Computed values

NaCuF3 (Pnma, orthorhombic), (001) face, 10.7 Å slab by HSE12s → maximum local spin moment 0.877 Bohr magnetons
Mn2GeBr6 (C2/m, monoclinic), two-dimensional structure, 1 monolayer by r2SCAN+rVV10 → electron affinity 3.74 eV
ordered TaW0.5Mo0.5 (Fm-3m, cubic), vanadium dopant on a Mo site, on 1 of 8 sublattice sites by rSCAN (remark: doubtful: it includes the strain energy of another functional's geometry) → ΔE_sub 0.36 eV
CeAgSi2 (Cmcm) by PBEsol → near-Fermi-level density of states (DOS, window half-width ≈ 0.2 eV) 1.433 states/eV per atom, spin polarization ratio near the Fermi energy 27.53 %, maximum local spin moment 0.242 Bohr magnetons
Mg4Pt3 (R-3m, rhombohedral), (0001) face, 14.1 Å slab by r2SCAN+SOC → calculated electronic band gap 0.00 eV
Au5Cu4Ga2 (C2/m, monoclinic) by r2SCAN-L (remark: doubtful: it includes the strain energy of another functional's geometry) → enthalpy of formation -0.04 eV atom⁻¹
PtAl3 (Cmcm, orthorhombic), neutral vacant Al site (3-fold site), 32-atom cell, Al-rich growth conditions by LAK (remark: doubtful: it includes the strain energy of another functional's geometry) → energy of formation 1.09 eV
CaRhN (P42/mmc), Ga substituting for Rh, 1 in 8 by AM05 → near-Fermi-level density of states (DOS, window half-width ≈ 0.4 eV) 0.446 states/eV per atom
Fe4ZnGa (C2/m, monoclinic), (010) face, 4.0 Å slab by HSE06 → E_vac − E_F 4.50 eV
MnFe2Pd4Ni5 (P4mm, tetragonal) by GAM → near-Fermi-level density of states (DOS, window half-width ≈ 0.4 eV) 0.753 states/eV per atom, spin polarization ratio near the Fermi energy -57.07 %, maximum local spin moment 3.769 Bohr magnetons
ordered PbS0.6Se0.4 (I4/mmm, tetragonal) by PBEsol (remark: doubtful: the gap is so narrow that the bands may be crossed or inverted) → calculated lowest direct bandgap 0.144 eV
Ir2InO6 (P-31m) by r2SCAN → unit-cell parameter a 5.155 Å, lattice constant c 4.556 Å, ρ_calc 9.425 g/cm^3, ⟨d_NN⟩ 2.002 Å, minimum atomic pair distance r_min 1.979 Å
TaRuCu (I4mm, tetragonal), Pt dopant on a Ru site, on 1 of 9 sublattice sites by optPBE-vdW (remark: doubtful: it includes the strain energy of another functional's geometry) → ΔE_sub -0.43 eV
AgCuIn2Te4 (I-42m, tetragonal) by r2SCAN → ρ_calc 5.896 g/cm^3, ⟨d_NN⟩ 2.667 Å, unit-cell parameter a 6.368 Å, lattice constant c 12.66 Å, average nearest-neighbor distance around Te (CN = 4) 2.756 Å
Hf8AlGa3S2 (P1, triclinic) by r2SCAN → avg. NN distance (Al) 2.468 Å
Fr2Tl3I5 (C2/m, monoclinic), (010) face, 10.1 Å slab by PET-MAD-S 1.6 (machine-learned potential) → specific surface energy 0.16 J m-2
MgCu2SiS3Se (Cm), Br substituting for S (site 2 of 2), 1 in 12 by r2SCAN → calculated largest E_g near the Fermi energy 0.800 eV, calculated HOMO-LUMO energy gap ΔE_HL 0.800 eV
SrZnGa (P63/mmc, hexagonal), (11-20) face, 6.8 Å slab by r2SCAN+SOC → E_vac − E_F 3.26 eV
MgYAu4Zn2 (R-3m, rhombohedral), (11-20) face, 11.2 Å slab by r2SCAN → ⟨d_NN⟩ 2.716 Å, height difference between the highest and lowest nuclei in the film 9.276 Å, minimum atomic pair distance r_min 2.660 Å
c-BP, Te dopant on a B site, on 1 of 27 sublattice sites by r2SCAN-L (remark: doubtful: the moment doesn't fit the electron count, so bands are partly filled on this k-mesh) → net spin magnetization integrated over the cell 0.777 Bohr magnetons, maximum local spin moment 0.081 Bohr magnetons
TaMn2Ge (Fm-3m, cubic), (110) face, 6.2 Å slab by HSE06 → magnetization M 1.56 Bohr magnetons per atom
Sc3SnO (Pm-3m, cubic), H dopant on an O site, on 1 of 8 sublattice sites by AM05 → near-Fermi-level density of states (DOS, window half-width ≈ 0.4 eV) 0.895 states/eV per atom
Y2Sc2CSb2 (I4/mmm) by HISS → near-Fermi-level density of states (DOS, window half-width ≈ 0.4 eV) 0.597 states/eV per atom
Zr3GeO8 (I-42m, tetragonal), Re dopant on a Zr site (4-fold site), doped with 16.7% rhenium by r2SCAN+D3(BJ)-ATM → net spin magnetization integrated over the cell 3 Bohr magnetons
K2LiScCl6 (I4/m, tetragonal) by HSE06 → volume 25.2 Å³/atom
Sr2CuSi (R3m, rhombohedral), (11-20) face, 10.4 Å slab by r2SCAN+SOC → near-Fermi-level density of states (DOS, window half-width ≈ 0.2 eV) 0.629 states/eV per atom
MgSiO3 post-perovskite, (110) face, 10.3 Å slab by r2SCAN+rVV10 → ionisation energy 6.30 eV
CsAuSe3 (C2/c, monoclinic), (100) face, 9.1 Å slab by HSE06 → specific surface energy 0.12 J m-2
K2Hg2AsSb (P3m1, trigonal), (11-20) face, 4.7 Å slab by PBEsol → electron affinity 2.49 eV
Cr3Mo3Ge2 (R32, rhombohedral) by RPA@r2SCAN → mixing energy relative to Cr3Ge and Mo3Ge in the Pm-3n structure 23.67 meV per atom
In4AlP3As2 (Imm2, orthorhombic) by HSE06 → unit-cell parameter a 4.157 Å, unit-cell edge length b 20.85 Å, lattice constant c 5.892 Å, ρ_calc 4.741 g/cm^3, ⟨d_NN⟩ 2.506 Å, average nearest-neighbor distance around As (CN = 4) 2.581 Å
La3ZnIn2 (P4/mmm, tetragonal), (110) face, 8.0 Å slab by r2SCAN → near-Fermi-level density of states (DOS, window half-width ≈ 0.2 eV) 1.185 states/eV per atom